{"formula": "CsTlTe", "sg": "P3m1, #156", "case": "mercury incorporated on the thallium sublattice, 1 in 9", "xc": "DFT (PBEsol)", "remark": "doubtful", "total magnetization of the cell [μB]": 0.246, "largest on-site spin moment [μB]": 0.036}
{"formula": "Ti₃B₂", "sg": "P4/mbm, #127", "case": "neutral carbon at an interstitial site, 30-atom cell, B-rich", "xc": "DFT (PBEsol)", "ΔEf [eV]": -0.15}
{"formula": "Ta₂Sn₃Se₁₀", "sg": "P-1, #2", "case": "neutral vacancy on the tantalum sublattice, 30-atom cell", "xc": "rVV10", "density of states within about 0.4 eV of the Fermi energy [states/eV per atom]": 0.356}
{"formula": "Sb₂Se₂Te", "sg": "R-3m, #166", "case": "bromine incorporated on the tellurium sublattice, 1 in 7", "xc": "PET-OMat-S+D3(BJ) (machine-learned potential)", "substitutional energy [eV]": -0.94}